Calculated properties

Formula & System & Method & Remark & Alloy formation energy referenced to the corresponding WVS4 and WVSe4 sheets [meV atom⁻¹] \\
\hline
WVSe2S2 & two-dimensional crystal & PW91 & doubtful: it includes the strain energy of another functional's geometry & -3.513 \\